crystal  symmetry  case  method  remark  result  observed
Ta₂Ti₂SrBa₂KO₁₂  P4̄m2, No. 115  temperature: 300  PET-MAD, anharmonic (SCPH), static frequency at 300 K, on a structure that the potential relaxed and DFT didn't  -  static SCPH frequency of the lowest zone-center optical mode at 300 K using an MLIP 100 1/cm  -
AuSbTe  C2/c, No. 15  -  r2SCAN+rVV10  -  mean atomic volume 27.4 A^3/atom  -
TaSn₂Pb₄AsO₁₃  C2, No. 5  temperature: 300  Boltzmann equation in r2SCAN  -  average κ_L at 300 K (BTE, r2SCAN) 0.96 W/mK; smallest principal value of the lattice thermal conductivity tensor at 300 K from the Boltzmann transport equation with r²SCAN 0.90 W/mK; lattice thermal conductivity anisotropy ratio κ_max/κ_min at 300 K (BTE, r2SCAN) 1.12; r2SCAN Boltzmann-equation mean phonon linewidth relative to frequency at 300 K 6.82 %; off-diagonal fraction κ_OD/κ_L at 300 K (BTE, r2SCAN) 71.58 %  -
Cd₃Cs₂Te₄  P4₂/mcm, No. 132  -  r2SCAN+rVV10  -  calculated E_g 1.71 eV  Cd3Cs2Te4 (Ibam): band gap 2.45 eV (single crystal, direct, undoped)
Re₆Cu₃NaTe₃S₈  R3̄c, No. 167  -  r2SCAN meta-GGA  -  calculated minimum direct energy gap 1.56 eV  -
TiMgSb₂O₈  Cmmm, No. 65  (100) slab  r2SCAN meta-GGA  -  γ_surf 0.65 J/m²  -
Y₄SiSe₃  Pm3̄m, No. 221  -  r2SCAN meta-GGA  -  mean atomic volume 24.2 A^3/atom  -
MoTeSe  P6₃mc, No. 186  -  r2SCAN meta-GGA  -  high-frequency dielectric constant ε_∞ (r2SCAN) 14.50  -
Ni₄MnMgGe₂  Fd3̄m, No. 227  -  r2SCAN meta-GGA  -  mean atomic volume 12.2 A^3/atom  -
Sm6BeI12  R-3  -  r2SCAN meta-GGA  4f moments left out  net spin moment 0.00 μB/atom  -
Ge3Te4S2  Fdd2  (110) surface  r2SCAN meta-GGA  -  γ_surf 0.21 J/m²  -
SF₇B  P2₁/m, No. 11  -  HSE06 hybrid DFT  -  calculated minimum direct energy gap 7.68 eV  -
SbSe  Cmce, No. 64  temperature: 600, bands: hse06, carriers: electrons, doping: 19  perturbation theory (r2SCAN)  -  high-frequency dielectric constant ε_∞ used in the AMSET calculation 18.4  -
Cu14ZnSi4  I-42d  (112) surface  r2SCAN meta-GGA  -  γ_surf 1.51 J/m²  -
Sc₂CaSe₃  P3̄m1, No. 164  -  r2SCAN meta-GGA  -  mass density 4.61 g/cm3; energy relative to competing phases 33 meV/atom; atomization energy per atom 4.92 eV/atom; electronic density of states at the Fermi level N(E_F) 0.37 per eV per atom  -
CuSi2BS6  I-42d  bands: hse06, direction: fastest, kelvin: 300, field: 20, length: 50  ensemble Monte Carlo (on r2SCAN's valleys corrected by HSE06)  -  MC-simulated electron mobility μ_n along the applied field 360 cm² V⁻¹ s⁻¹  -